DFT results

At the GGA-PBEsol level, Sr₂ZrSnO₆ (space group Pmm2) shows a D_calc of 5.824 g/cm³, a mean nearest-neighbour distance of 2.203 angstrom, a lattice parameter a of 4.113 angstrom, a cell length b of 5.775 angstrom, a cell parameter along the c axis of 5.776 angstrom and a mean first-shell distance ⟨R⟩ for the Sr site of 2.872 angstrom. At the r²SCAN level, V₂Ru₄ZnSi (space group P4/nmm) (+4.5% biaxial strain in the (100) plane, other dimensions held) shows a mean nearest-neighbour distance of 2.558 angstrom, a smallest first-neighbour distance of zinc of 2.652 angstrom and a longest Zn–neighbour distance in the first coordination sphere of 3.081 angstrom. According to r²SCAN, Ti₃TaAl₂N₂ (space group P6̄m2) has a D_calc of 6.350 g/cm³, a mean nearest-neighbour distance of 2.277 angstrom, a lattice parameter a of 2.986 angstrom and a cell parameter along the c axis of 27.54 angstrom. According to GGA-PBEsol, In3S4 (space group P-43m) has a bulk modulus K of 28 GPa. At the PBEsol+DMFT level, SrRu₂Ge₂ (space group I4/mmm) shows a largest paramagnetic-state d-shell local moment at long times of 0.072 Bohr magnetons, a largest unscreened (instantaneous) d-shell local moment of 1.437 Bohr magnetons and a quasiparticle mass renormalization of 1.117. At the MACE-MPA-0 (machine-learned potential) level, MnFe₃PdNi₃ (space group Imm2) shows a Hill-averaged shear modulus G_H of 73.17 GPa, an E_VRH of 189.4 GPa, a VRH Poisson's ratio of 0.294, a longitudinal sound speed in the polycrystalline material of 5.410 km s⁻¹, a polycrystalline transverse sound velocity of 2.920 km s⁻¹ and a Debye temperature derived from elastic moduli of 421.4 K. According to GGA-PBEsol, BaPbCo₂O₆ (space group P6̄m2) (no spin) has a density of states N(E) averaged over approximately E_F ± 0.2 eV of 1.112 states/eV per atom and an energy relative to the ferromagnetically initialized state of 110.0 meV per Co atom. At the MACE-MPA-0 (machine-learned potential) level, Zn₂Ta₃O₈ (space group C2/m) shows a cell volume per atom of 12.5 Å3/atom. At the HSE06+D3 level, CS₁₄ (space group R3̄m) (at 1 GPa) shows a theoretical energy gap of 3.53 eV. According to MACE-MPA-0 (machine-learned potential), ordered PbAl₀.₅Ga₀.₅SnH (space group P3m1) (remark: without LO-TO splitting) has a highest optical phonon frequency at Γ of 1365 cm⁻¹. According to revTPSS, ordered Zn₀.₅Cd₀.₅SnO₃ (space group R3) has a theoretical minimum vertical band gap of 1.079 eV. At the SOGGA11 level, BaZnPb₂ (space group I4/mmm) (+0.5% uniaxial strain along [110]) shows a cell volume per atom of 30.6 Å3/atom.